Computed values

WC run on PdNi in R-3m finished: atomic volume = 12.8 Å3/atom
PBE run on ZnO in F-43m finished: ν (Hill average) = 0.358, v_L (polycrystal) = 5.795 km s⁻¹, S-wave velocity of the polycrystalline material = 2.724 km s⁻¹, Debye temperature from elastic constants = 395.1 K [experiment: ZnO (P63mc): Poisson's ratio 0.36 (polycrystal, 298 K); ZnO (hexagonal, point group 6mm, P63mc): longitudinal speed of sound 6400 m/s (single crystal, extensional mode); ZnO (wurtzite, P63mc): transverse speed of sound 2945 m/s; ZnO (zincite, P63mc): Debye temperature 410 K (from elastic constants)]